DFT results

We ran r²SCAN on Hf3Rh2In3 in P-62m and found that its ρ(300 K) is 28.0 uOhm cm.